When the etch step (*Ge)2(*GeH)GeF + HF(g) + H2O(g) → (*Ge)2GeF2 + *GeH2 + H2O(g) (HF breaking the Ge-Ge dimer bond, with H2O as the proton's relay) on Ge(100)-(2×1), with one H on each dimer atom (1.28 nm² cell) is calculated with r²SCAN+rVV10 (remark: not checked against measurements), the combined adsorption energy E_ads of both molecules in the pre-reaction complex (negative if favourable) is -1.12 eV.

When the etch step (*N)2(*NH)SiF + HF(g) + H2O(g) → (*N)2SiF2 + *NH2 + H2O(g) (HF breaking the Si-N back bond (to *NH), with H2O as the proton's relay) on Si₃N₄ (amorphous, surface NH₂: 4.3 nm⁻², surface NH: 4.3 nm⁻²) (at the Si that starts bonded to F at 1.61, N at 1.70, N at 1.78 and N at 1.82 Å, whose 1.70 Å bond breaks, 1.16 nm² cell) is calculated with RPBE//r²SCAN+rVV10 (remark: not checked against measurements; one patch of a glass that a learned potential made; one site of one small amorphous model; the surface is metastable, as it has a lower form), the combined adsorption energy E_ads of both molecules in the pre-reaction complex (negative if favourable) is -0.94 eV.

When the etch step (*O)3SiF + HF(g) + H2O(g) → (*O)2SiF2 + *OH + H2O(g) (HF breaking the Si-O back bond, with H2O as the proton's relay; biaxially strained by +2%) on hydroxylated (101) face of α-cristobalite (SiO₂) bearing 4.9 Q³ silanols per nm² (1.70 nm² cell) is calculated with r²SCAN+rVV10 (remark: not checked against measurements), the combined adsorption energy E_ads of both molecules in the pre-reaction complex (negative if favourable) is -1.35 eV, the overall reaction energy (isolated reactants to isolated products) is -0.17 eV, the energy of reaction for the most favourable site examined, with reactants and products at infinite separation is -0.45 eV and the reaction energy from separated reactants to adsorbed products is -0.75 eV.